Calculated properties

At the r2SCAN+rVV10 level, a Co atom (bonded to 4 C and Co) of intact adsorbed Co2(CO)8 on bare CoSi2(111) slab whose topmost trilayer is Si–Co–Si (coverage 0.91 per nm²) (remark: at best metastable, as a reacted form is lower) shows a shortest Co–C bond length of 1.77 Å, a longest Co-C bond distance of 1.78 Å, a Co-Co bond distance of 2.71 Å and a vertical distance above the highest heavy atom of the adsorbate-free surface of 4.8 Å.